Simulation summary

formula & system & method & remark & phonon thermal conductivity at 300 K with the defect's mass mismatch but unchanged force constants [W m⁻¹ K⁻¹] \\
\hline
4H-SiC & Zn dopant on a Si site, 4H structure, h site of the Si sublattice, defect charge -1, 1 unpaired e⁻, 1 × 10^20 defects per cm³, scattering by free carriers omitted, mean over directions & r2SCAN + T-matrix and Boltzmann transport & this method missed its lab check on dopants that give free carriers; leaves out scattering by the defect's spin or reorientation; rough, as its electronic state depends on the k-points & 248 \\